First-principles data

Hf1 Ir1 O6 Pt1 in Pca21 / r2SCAN meta-GGA / magnetic moment: 0.00 μB per atom
As4 Ba2 La2 Ni1 in Pmmn / r2SCAN meta-GGA (remark: the magnetic order is undecided) / magnetic moment: 0.05 μB per atom